Calculated properties

compound  space group  case  method  remark  result
one Cl atom replacing one O atom in amorphous In-Ga-Zn oxide (In:Ga:Zn atomic ratio 3:1:1)  -  O site, first coordination shell in the undefected structure: 2 Ga (1.85, 1.95 Å) + 1 In (2.16 Å)  HISS  a learned potential made the glass; not checked against measurements; one site in one model  Fermi level, counted upwards from the conduction band minimum, at which the ion takes two electrons and parts into a neutral O vacancy and a distant ion (charge +1) 0.97 eV
thermal ALD of RuSi on Ru/Si-terminated CsCl-type RuSi(110) from RuH2(PF3)4, then SiH2Cl2  -  doses: 10 Pa for 2 s then 100 Pa for 10 s, with 5 s purges  a mean-field microkinetic model on optB88-vdW//rev-vdW-DF2 (worse than guessing on published processes)  this model missed its lab check; growth from the precursor alone may be false; some by-products' volatility is assumed; unlimited, CVD-like growth from an endless supply of gas, off the film's composition; the precursor alone deposits more if its residues can form a compound; not yet steady  net Ru gain per ALD cycle at a substrate temperature of 300 °C 0.58 atoms/nm²; net Si gain per ALD cycle at a substrate temperature of 300 °C 0.87 atoms/nm²; net Ru gain per ALD cycle at a substrate temperature of 400 °C 0.44 atoms/nm²; net Si gain per ALD cycle at a substrate temperature of 400 °C 0.66 atoms/nm²
non-crystalline In–Ga–Zn oxide with [In]:[Ga]:[Zn] = 4:1:1  -  O atom (of a hydroxyl; neighbours In at 2.14 Å (which has 5 O), Zn at 2.21 Å (4 O), In at 2.27 Å (6 O); H at 0.984 Å; 0.98 Å from the defect) at interstitial H (charge -1; as a hydroxyl; nearest metals In at 2.4 Å, Ga at 2.5 Å, In at 2.5 Å, In at 2.6 Å and Zn at 2.7 Å)  LAK on r²SCAN geometries  such values missed their lab check; a learned potential made the glass; it may ionize in a larger cell; metals trap two of the electrons, and in HSE06 such forms are almost never as stable as charge +1; includes a lasting rearrangement of the glass  ¹⁷O quadrupolar coupling constant C_Q -5.65 MHz; electric field gradient asymmetry parameter 0.56
diamond(100)-(2×1), with one H on each dimer atom, after replacing 1.0 H per nm² by Cl  -  removal of one surface atom as CCl(g), 1.01 nm² cell  rev-vdW-DF2//r²SCAN+rVV10  not checked against measurements; an upper bound  lowest-energy removal cost among the sites examined, any ligands taken off the surface 9.23 eV
the reaction Cu(hfac)(cod)* → Cu(cyclo[CCH2CH2CHCHCH2CH2CH])(hfac)* + H* on Al-terminated θ-CuAl2(001) precovered with 1.6 CH3CH(CH2)CH3 per nm²  -  1.83 nm² cell, cod: 1,5-cyclooctadiene, hfac: hexafluoroacetylacetonate  harmonic transition-state theory on optB88-vdW//rev-vdW-DF2  the same calculation in rev-vdW-DF2 missed its lab check on clean surfaces' barriers; the surface itself rearranges; an adsorbed state may be short-lived; it may split as it lands; the layer has a lower arrangement that the search missed; the barrier may be too high, as the path starts above the reactants' lowest state; the barrier may be too low, as DFT didn't follow the whole path; may be too fast, as any rise to the separated fragments isn't counted  log10 k_fwd (s⁻¹) at 200 °C 2.9; log10 k_fwd (s⁻¹) at 300 °C 4.6; log10 k_fwd (s⁻¹) at 400 °C 5.8
SiFI2 adsorbed on Si-terminated HfSi(210) (axes b < c < a)  -  -  rev-vdW-DF2  -  d_min(Si–Hf), adsorbate Si to surface Hf 2.64 Å; d_min(I–Hf), adsorbate I to surface Hf 2.94 Å; fluorine–silicon bond length in the adsorbate 1.62 Å; longest Si-I bond length in the adsorbate 2.75 Å
wurtzite GaN  P63mc  interstitial Al, charge +1, no free-carrier scattering, 1e20 defects/cm³, averaged over directions  HSE06 (partly with r²SCAN force constants) + T-matrix and Boltzmann transport  the same calculation in r2SCAN missed its lab check on dopants that give free carriers; the defect's scattering is probably a little low; rough, as an atom is too loosely held to be harmonic  lattice thermal conductivity (LTC) at T = 200 K 120 W/(m·K); lattice thermal conductivity (LTC) at T = 400 K 70.4 W/(m·K); lattice thermal conductivity (LTC) at T = 600 K 52.7 W/(m·K)
monoclinic ZrO2  P21/c  Si on Zr's site next to interstitial H, charge 0, spin 1/2, about C1 symmetry, nucleus: Si with 3 O at 1.63 to 1.66 Å and 1 Zr at 2.87 Å, part of the defect and with the most spin  HSE06  this charge is never the stable one; the isotropic part lacks core polarization  eigenvalue of A(²⁹Si) closest to zero -1003 MHz; intermediate-magnitude principal value of the ²⁹Si hyperfine tensor -1005 MHz; largest-magnitude principal component of A(²⁹Si) -1172 MHz
fcc Ir symmetric tilt Σ5 (310)/[001] GB with Mg solute  -  solute coverage of one atom per 0.94 nm²  r2SCAN  not checked against measurements  segregation energy to the free surface, referenced to a substitutional solute in bulk Ir, without solute migration to another surface site after cleavage (negative favours segregation) -0.72 eV
initially bare hexagonal La2O3(0001) after adsorption of 11.6 HBr per nm²  -  reaction HBr(g) → HBr(surface, split or whole), periodic surface cell, 1.20 nm² in area  r²SCAN+rVV10  not checked against measurements; a rebuilt layer, which a real surface needn't reach  average reaction energy from zero to this coverage -2.14 eV; ΔEr averaged over the coverage interval starting at 7.5 nm⁻² and ending at this coverage -1.91 eV
α-Al2O3  -  Ir_Al, charge -2, spin 1, about C3 symmetry, nucleus: O with 3 Al at 1.77 to 1.89 Å and 1 Ir at 2.13 Å, 2.13 Å from the atom with the most spin, mean of 3 alike  DD-PBE0 on HSE06 geometries  this charge is never the stable one  a_iso(¹⁷O) -23.7 MHz; anisotropic ¹⁷O hyperfine coupling constant b (A∥ = a + 2b) -4.82 MHz; CQ(¹⁷O) 2.02 MHz; net spin within the atom's Voronoi cell 0.060 electrons
(111) face of bare platinum  -  ordered monolayer of the alcohol C8H18O (R-OH → RO* + ½ H2, R = octyl)  rev-vdW-DF2  this kind of calculation missed its lab check  energetically most favorable coverage on a per-molecule basis (out of 3.75, 4.28 and 5) 3.75 molecules/nm²
OH⁻-mediated In–P bond scission in the InP model cluster In(OH)2(H2O)-PH2 in water  -  1 further explicit water, etchant at 1 mol/L, a second alternative to the lowest path found, hydrolysis  ωB97M-V/SMD//B3LYP-D4  this method missed its lab check; the metal has fewer neighbors than in many solids, so may react far more easily than its film; the metal may hold too few waters; with so few waters the barrier may be far off; ωB97M-V's barriers on metals are below measured ones  Gibbs energy of activation at 25 °C taken as the largest increase from the reactants or any preceding minimum 122.8 kJ mol⁻¹
migration of the O atom deeper into Cu at its (111) surface  -  5.9 oxygen adatoms per square nanometer (3 per cell), all left on the surface but the most weakly bound, which moves from its best buried site no deeper than 2.15 Å to its best site 2.15 to 4.3 Å deep  r²SCAN+rVV10 on rescaled rev-vdW-DF2 geometries  not checked against measurements; a host atom moved far off its site; the saddle leads to a state with another adatom moved  energy barrier for the entire pathway, neglecting zero-point vibrational energy 1.32 eV
cuprite Cu2O  -  Re_Cu  r2SCAN  the spin is unsure  number of unpaired spins in charge state +1 5; number of unpaired spins in charge state 0 4; number of unpaired spins in charge state -1 3; m_loc(Re), q = +1, PAW-sphere projection 3.24 μB; m_loc(Re), q = 0, PAW-sphere projection 2.62 μB; m_loc(Re), q = -1, PAW-sphere projection 2.32 μB
tetragonal GeO2  -  Zn_Ge, spin-polarized, total moment 1 μB at charge state -1 and 0 μB at charge state -2  r2SCAN  such values missed their lab check  emission linewidth at 0 K for electron capture by the -1 charge state 0.53 eV
α-cristobalite SiO2(101) with 4.9 single silanols per nm²  -  band of the O-H stretch of weakly hydrogen-bonded OH bonded to Si (the highest in wavenumber of 3 such; one mode per cell) at the reacting site after the step Hf-O-H* + HfCl4 → Hf-O-HfCl3* + HCl (earlier: HfCl4 binds at O-H and loses Cl as HCl, then H2O replaces the grafted group's Cl with OH, releasing HCl (three times)), 1.6 nm² cell  r²SCAN+rVV10  such values missed their lab check in r2SCAN+rVV10; the product may have lower forms; rough for a hydrogen-bonded group  anharmonic vibrational frequency in the Morse approximation 3553 cm-1
the reaction Mo(CH2CHCH2)Cp(CO)2* + O* → Mo(CH2CHCH2)Cp(CO)* + CO2* on Mo(110) precovered with 4.6 O per nm²  -  1.75 nm² cell  RPBE//rev-vdW-DF2  the barrier may be too high, as the path starts above the reactants' lowest state; the clean surface's cell may differ in width  transition-state destabilization relative to the clean surface, both energies referenced to the gas (positive = less stable) 1.55 eV
(110) silicon with HfO2 over an interlayer of SiO2  -  Hf atom (bonded to 6 O at 1.96 to 2.16 Å; 5.5 Å from the defect's centre; 1.4 Å into the amorphous HfO2 from the SiO2/HfO2 interface nearest the channel's lower face) at interstitial H (charge +1; 1.5 Å into the amorphous SiO2 from the Si/SiO2 interface at the channel's lower face) in a stack  HSE06 ΔSCF  atoms' shifts narrowly missed their lab check; one small model of the interface; a final state kept from drawing electrons into an empty level; the frozen core made Hf's shifts 21% too large in test molecules  EB − ⟨EB⟩ for Hf 4f (average taken inside the amorphous HfO2 without the defect) 0.16 eV
HBr-treated amorphous InGaZnO4 (bare before treatment, 7.7 HBr/nm² adsorbed)  -  periodic surface cell, 1.16 nm² in area  r²SCAN+rVV10  a rebuilt layer, which a real surface needn't reach; from a provisional projection; one patch of a glass that a learned potential made  initial mean ICOHP of intact Zn–O backbonds, surface Zn later bonded to 1 added Br -1.88 eV; bond-averaged ICOHP for intact back bonds from surface Zn with 1 added Br to neighboring O, after modification -1.64 eV
c-In2O3  -  Si_In–Zn_In pair, charge +1, spin 1/2, on the In site with 6 O at a mean 2.19 Å and the In site with 6 O at a mean 2.19 Å, about C1 symmetry, nucleus: In with 6 O at 2.14 to 2.41 Å, 2.19 Å from the atom with the most spin  r²SCAN on HSE06 geometries  a lower, rearranged state exists; the isotropic part lacks core polarization  isotropic part of the ¹¹⁵In hyperfine interaction -93.2 MHz; b(¹¹⁵In) (A∥ = a + 2b) 0.94 MHz
bare GaP(110)  -  etch step PF3(g) → F (on 1 Ga) + PF2 (on 1 P) (PF3 breaking its P-F bond), 1.25 nm² cell  transition-state theory on HSE06-D3(BJ)//r²SCAN+rVV10  not checked against measurements  base-10 logarithm of the forward rate per unoccupied site in s⁻¹, from the gas at 1 Torr, 25 °C -0.8; base-10 logarithm of the forward rate per unoccupied site in s⁻¹, from the gas at 1 Torr, 250 °C 0.0; base-10 logarithm of the forward rate per unoccupied site in s⁻¹, from the gas at 1 Torr, 600 °C 0.6; log10 of the surface reaction rate constant in s⁻¹ at 25 °C, from the adsorbed state 1.5; log10 of the surface reaction rate constant in s⁻¹ at 250 °C, from the adsorbed state 6.0; log10 of the surface reaction rate constant in s⁻¹ at 600 °C, from the adsorbed state 8.4
gas-phase abstraction by O from Al(CH3CH(CH3)O)(CH3)2, giving Al(CH3CH(CH2)O)(CH3)2 + OH  -  -  transition-state theory with Eckart tunneling on PW6B95-D3(BJ)//ωB97X-D3(BJ)  in ωB97M-V at 300 °C it's limited by collisions, so only an upper bound; overstated, as the saddle lies below the reactants; the pair may be trapped as a complex  common logarithm of the high-pressure limiting rate coefficient in cm³ molecule⁻¹ s⁻¹ at 100 °C -9.3; common logarithm of the high-pressure limiting rate coefficient in cm³ molecule⁻¹ s⁻¹ at 200 °C -9.2; common logarithm of the high-pressure limiting rate coefficient in cm³ molecule⁻¹ s⁻¹ at 300 °C -9.2; common logarithm of the high-pressure limiting rate coefficient in cm³ molecule⁻¹ s⁻¹ at 400 °C -9.1
initially bare Ru(10-10), after adsorbing 4.4 H per nm²  -  0.92 nm² cell  RPBE//r²SCAN+rVV10  its electronic state is in doubt; r2SCAN+rVV10 missed its lab check on level shifts; r2SCAN+rVV10's magnetism here may be an artefact  work function 4.98 eV; work function change relative to the unmodified surface 0.41 eV